Crystal  System  Method  Remark  Result
amorphous InZnO_x (In/Zn = 2/1)  O atom (bonded to 2 In and 2 Zn at 2.04 to 2.31 Å), defect-free, melt-quenched sample 7  r2SCAN  such values missed their lab check; a learned potential made the glass  quadrupole coupling C_Q of ¹⁷O -2.95 MHz; field-gradient asymmetry η 0.71
amorphous GaZnO_x (Ga/Zn = 5/1)  O atom (bonded to 2 Ga and 1 Zn; 3.83 Å from the defect) at interstitial H (charge +1; as a hydroxyl; nearest metals Ga at 2.5 Å, Ga at 2.6 Å, Ga at 3.1 Å, Ga at 3.4 Å and Ga at 3.5 Å)  r2SCAN  such values missed their lab check; a learned potential made the glass  quadrupole coupling C_Q of ¹⁷O 5.20 MHz; field-gradient asymmetry η 0.31
amorphous InGaZnO4 of low density (5.24 g/cm³)  O atom (bonded to 2 Ga and 1 Zn; to 1 In, 2 Ga and 1 Zn without the defect; 3.11 Å from the defect) at an O vacancy with one H 4.2 Å away (charge -1; as H on metal; the missing O was bonded to 2 In and 1 Zn; the metals nearest to the vacant site are In at 1.6 Å, In at 1.8 Å, Zn at 2.2 Å, Zn at 2.6 Å and In at 3.4 Å)  LAK on r2SCAN geometries  such values missed their lab check; a learned potential made the glass; metals trap two of the electrons, and in HSE06 such forms are almost never as stable as charge +1  quadrupole coupling C_Q of ¹⁷O 3.96 MHz
a-InGaZnO (In:Ga:Zn = 3:2:1)  O atom (bonded to 2 In and 1 Ga; 3.11 Å from the defect) at an O vacancy holding one H (charge -1; as H on metal; the missing O was bonded to 2 In and 1 Ga; nearest metals Ga at 1.7 Å, In at 1.8 Å, In at 2.2 Å, Ga at 3.1 Å and Ga at 3.4 Å)  r2SCAN  such values missed their lab check; a learned potential made the glass; it may ionize in a larger cell; metals trap two of the electrons, and in HSE06 such forms are almost never as stable as charge +1  quadrupole coupling C_Q of ¹⁷O 4.54 MHz; field-gradient asymmetry η 0.51